Task: estimate the G0W0@r²SCAN result for La4YON4 (space group C2/m) (start: r²SCAN).
Answer: hot-electron lifetime at 2 eV (G0W0) 4.9 fs, electron λ_inel (2 eV, G₀W₀) 2.2 nm, hot-hole lifetime at 2 eV (G0W0) 15.4 fs, G0W0 hole inelastic mean free path at 2 eV 2.0 nm and electron λ_inel (5 eV, G₀W₀) 0.6 nm